{"formula": "B-Ta₂O₅", "case": "La on the Ta site", "xc": "r²SCAN with HSE06 band edges", "remark": "the carriers may be the host's own; a charge may not be stable", "most positive thermodynamically stable charge state [e]": 4}
{"formula": "amorphous In-Ga oxide (In:Ga = 1:1)", "case": "In atom (neighbours O at 2.05, 2.06, 2.08 and 2.09 Å; nearest metal In at 3.29 Å; 2.22 Å from the defect) at an O vacancy (charge +2; the missing O was bonded to 3 In and 1 Ga; nearest metals In at 2.2 Å, Ga at 2.3 Å, In at 2.5 Å, In at 2.6 Å and Ga at 3.8 Å)", "xc": "r²SCAN", "remark": "not checked against measurements; a learned potential made the glass; without the cell's charged background, about 0.2 eV higher per unit of positive charge; with the core hole its sign may differ", "In 1s binding energy shift without final-state effects, relative to the In average in the defect-free film [eV]": 0.96, "In 1s binding energy shift in the initial-state approximation, relative to the same atom without the defect [eV]": 0.71}
{"formula": "bare Ru(0001) surface", "case": "reaction [C2H5O]* + Ru(PhEt)(Et-chd) → [C2H5O]Ru(PhEt)* + Et-chd (Ru(PhEt)(Et-chd) = (1-ethyl-1,4-cyclohexadiene)(ethylbenzene)ruthenium) at a full inhibitor layer of ethanol (bound by EtOH → C2H5O* + ½ H2; 5.7 per nm²), less one molecule per cell,, at a gas pressure of 10 Pa, in a 1.57 nm² simulation cell", "xc": "transition-state theory on r²SCAN+rVV10", "remark": "not checked against measurements; a spectator ligand has slipped on or left its metal; from a constrained structure, not a true saddle; the true top may be higher; with estimated vibrations", "log10 of the net rate per site in s⁻¹ at 150 °C, ignoring competing reactions": -27.7, "log10 of the net rate per site in s⁻¹ at 250 °C, ignoring competing reactions": -22.7, "log10 of the net rate per site in s⁻¹ at 350 °C, ignoring competing reactions": -19.3}
{"formula": "a-HfO₂ slab with 6.7 surface OH per nm²", "case": "inhibitor layer of (tert-butyl)(dimethylamino)dimethylsilane (bound by SiMe2(tBu)(NMe2) + H* → SiC6H15* + C2H7N), 1.19 nm² supercell, coverage of 0.8 molecules/nm²", "xc": "r²SCAN+rVV10", "remark": "one patch of a glass that a learned potential made; this layer may not form", "slab HOMO energy vs. vacuum [eV]": -5.71, "LUMO energy of the slab relative to the vacuum level [eV]": -1.43}
{"formula": "chlorine abstraction from adsorbed Al(Me-amd)Cl by the aluminum/nickel-terminated (110) face of NiAl to leave Al(Me-amd) and Cl on the surface", "case": "Me-amd: N,N'-dimethylacetamidinate", "xc": "optB88-vdW//rev-vdW-DF2", "remark": "the same calculation in rev-vdW-DF2 missed its lab check; the top lies below the separated reactants or products", "activation energy from the adsorbed reactant [eV]": 0.48}
{"formula": "bare (100) face of TiN", "case": "reaction SiMe2(NMe2)2 → C6H17N2Si* + H* (by C-H scission, with the H going to the surface's N; SiMe2(NMe2)2 = bis(dimethylamino)dimethylsilane), at a gas pressure of 10 Pa, in a 1.16 nm² simulation cell", "xc": "transition-state theory on rev-vdW-DF2//r²SCAN+rVV10", "remark": "this method missed its lab check on sticking probabilities; with estimated vibrations", "base-10 logarithm of the unimolecular rate constant from the adsorbed state in s⁻¹ at 250 °C": -0.6}
{"formula": "bcc tungsten (110) junction with a 7-atomic-plane Ta-terminated rock-salt TaN(111) liner", "case": "bottom-to-top order, 6:5:6 commensurate interface supercell (surface cells per layer), max. strain 1.3%, layer-to-layer twist of close-packed rows 19°, then 19°", "xc": "LAK + Landauer transport", "remark": "the same calculation in r2SCAN missed its lab check on sharp joins of pure metals; an idealized interface", "specific resistance (resistance × area) [fΩ m²]": 3.22, "1 − T̄ (T̄ = mean electron transmission probability) [%]": 69.9, "ballistic Landauer conductance per unit area [×10¹⁵ S/m²]": 0.2173}
{"formula": "the gas-phase ion-pair formation e⁻ + In(OH)3 → In(OH)2⁺ + OH⁻ + e⁻", "xc": "r²SCAN-D4//ωB97X-D3(BJ)", "remark": "not checked against measurements", "thermochemical threshold at 0 K [eV]": 9.51}